{"compound": "MnPd4Al3", "space_group": "R-3m, No. 166", "system": "(01-18) facet", "method": "r²SCAN", "surface energy [J/m²]": 1.39}
{"compound": "K5CuSb2", "space_group": "R-3m, No. 166", "system": "(10-14) facet", "method": "r²SCAN", "remark": "perhaps lowered by a distortion", "surface energy [J/m²]": 0.34}
{"compound": "BaMg8Hg16Cd7S32", "space_group": "I-42m, No. 121", "system": "(103) facet", "method": "r²SCAN", "surface energy [J/m²]": 0.43}
{"compound": "ZnSiBi2", "space_group": "I-42d, No. 122", "system": "(101) facet", "method": "r²SCAN", "surface energy [J/m²]": 0.53}
{"compound": "Nb3Pd", "space_group": "Cmmm, No. 65", "system": "(113) facet", "method": "r²SCAN", "surface energy [J/m²]": 2.27}
{"compound": "Sc3C", "space_group": "R-3m, No. 166", "system": "(0001) facet", "method": "r²SCAN+rVV10", "surface energy [J/m²]": 1.16}
{"compound": "Bi(N3)3", "space_group": "P-1", "system": "(1-11) surface", "method": "r²SCAN", "surface energy [J/m²]": 0.20}
{"compound": "KAu3Sn3", "space_group": "Pmmn, No. 59", "system": "(100) facet", "method": "r²SCAN", "surface energy [J/m²]": 0.48}
{"compound": "TaMnPt2", "space_group": "P4/mmm, No. 123", "system": "(103) facet", "method": "r²SCAN", "surface energy [J/m²]": 2.14}
{"compound": "Ta3Pd7Au2", "space_group": "I4/mmm", "system": "(001) surface", "method": "r²SCAN", "surface energy [J/m²]": 1.89}
{"compound": "Zr3InC", "space_group": "Pm-3m", "system": "(100) surface", "method": "r²SCAN", "surface energy [J/m²]": 1.71}
{"compound": "Ti5Si2Sb", "space_group": "I4/mcm, No. 140", "system": "(114) facet", "method": "GGA-PBEsol", "surface energy [J/m²]": 2.03}